{"compound": "In4BNAs4", "space_group": "R3m", "method": "r2SCAN", "heat of formation [eV/atom]": 0.0}
{"compound": "TiCu3Al", "space_group": "Cmcm", "method": "HSE06", "heat of formation [eV/atom]": -0.2}
{"compound": "Ni6RhCo", "space_group": "P4/mmm", "method": "RPA@PBEsol", "remark": "doubtful: it includes the strain energy of another functional's geometry", "heat of formation [eV/atom]": 0.0}
{"compound": "TiPt3Al5", "space_group": "Imm2", "method": "OFR2", "remark": "doubtful: it includes the strain energy of another functional's geometry", "heat of formation [eV/atom]": -0.9}
{"compound": "V4InAlC2", "space_group": "P-6m2", "method": "SOGGA", "heat of formation [eV/atom]": -0.5}
{"compound": "ScMnC2", "space_group": "P4/nmm", "method": "HSE06", "remark": "doubtful", "heat of formation [eV/atom]": -0.1}
{"compound": "YCuZnAl2", "space_group": "I4mm", "method": "PET-OMat-S (machine-learned potential)", "heat of formation [eV/atom]": -0.4}
{"compound": "CsCdInCl6", "space_group": "P312", "method": "optPBE-vdW", "heat of formation [eV/atom]": -1.5}
{"compound": "La4RhAu2In", "space_group": "R-3m", "method": "MACE-MPA-0 (machine-learned potential)", "heat of formation [eV/atom]": -0.7}
{"compound": "LiAgVF6", "space_group": "P312", "method": "r2SCAN", "heat of formation [eV/atom]": -2.7}
{"compound": "MnW3Co8", "space_group": "P-4m2", "method": "SevenNet-l3i5 (machine-learned potential)", "heat of formation [eV/atom]": -0.1}
{"compound": "PbSi9C2", "space_group": "P3m1", "method": "rMS-RPBEl", "remark": "doubtful: it includes the strain energy of another functional's geometry", "heat of formation [eV/atom]": 0.7}